Computed values

We ran HSE06 hybrid DFT on HgCdSe2 (P4/mmm, no. 123) (at 0.5 GPa) and found that its D(E) averaged from about 0.4 eV below to about 0.4 eV above E_F is 0.274 states/eV per atom.